Calculated properties

amorphous Ga-Zn oxide (Ga:Zn = 1:1), O atom (neighbours Ga at 1.84 Å (which has 4 O), Ga at 1.86 Å (4 O), Zn at 1.95 Å (4 O)), defect-free, quenched sample 6, 1 eV broadening, energy scale calibrated to ZnO's measured peak by r2SCAN with a full core hole (remark: not checked against measurements; a learned potential made the glass) -> peak cross-section of the O K-edge absorption (1st of 3 peaks) 1.19 Mb, peak cross-section of the O K-edge absorption (2nd of 3 peaks) 1.27 Mb, peak cross-section of the O K-edge absorption (3rd of 3 peaks) 0.37 Mb
amorphous In-Ga mixed oxide with a molar In-to-Ga ratio of 1:2, O atom (neighbours Ga at 1.91 Å (which has 5 O), In at 2.07 Å (5 O), In at 2.15 Å (7 O)), defect-free, quenched sample 3, 1 eV broadening, energy scale calibrated to ZnO's measured peak by r2SCAN with half a core hole (remark: not checked against measurements; a learned potential made the glass) -> peak cross-section of the O K-edge absorption (1st of 3 peaks) 0.92 Mb, peak cross-section of the O K-edge absorption (2nd of 3 peaks) 0.85 Mb, peak cross-section of the O K-edge absorption (3rd of 3 peaks) 0.87 Mb